Compound  Space group  System  Functional  Result
Cd5OTe4  I-4m2  -3.6% uniaxial deformation along [001]  r2SCAN  length of lattice vector a 4.546 Å; cell parameter along the c axis 28.86 Å; ρ 6.061 g/cm3; nearest-neighbor distance averaged over all atoms 2.669 Å; distance from cadmium to the closest atom in its first coordination shell 2.337 Å; maximum first-shell Cd–neighbour separation r_max 2.812 Å
Nb3Te2  I4/mmm  +0.75% uniaxial deformation along [110]  r2SCAN+D3(BJ)  length of lattice vector a 3.500 Å; cell parameter along the c axis 18.19 Å; ρ 7.959 g/cm3; nearest-neighbor distance averaged over all atoms 2.872 Å; distance from niobium to the closest atom in its first coordination shell 2.868 Å; maximum first-shell Nb–neighbour separation r_max 3.017 Å
Fe2Mn3Pt2Ni  Pmm2  +3% isotropic strain within the (001) plane  PBEsol  length of lattice vector a 2.975 Å; b lattice parameter 5.875 Å; cell parameter along the c axis 5.692 Å; ρ 12.11 g/cm3; nearest-neighbor distance averaged over all atoms 2.479 Å; distance from platinum to the closest atom in its first coordination shell 2.600 Å
Bi4As3Se  Pm  -  PBEsol  length of lattice vector a 7.253 Å; b lattice parameter 4.165 Å; cell parameter along the c axis 7.555 Å; ρ 8.748 g/cm3; nearest-neighbor distance averaged over all atoms 2.863 Å; interaxial angle β in the conventional cell 108.6 °